{"compound": "a polycrystalline fluorite NiSi2 interconnect line with no liner", "system": "trench twice as deep as wide, 295 K, diffuse walls, grains as long as the conductor is wide", "method": "r2SCAN + a Boltzmann-Landauer line model", "remark": "not checked against measurements; some of the line model's inputs missed their lab checks; the grain boundaries' resistance may not be converged", "resistivity added by grain-boundary scattering (10 nm wide trench) [μΩ cm]": 39.3, "resistivity added by grain-boundary scattering (20 nm wide trench) [μΩ cm]": 19.7}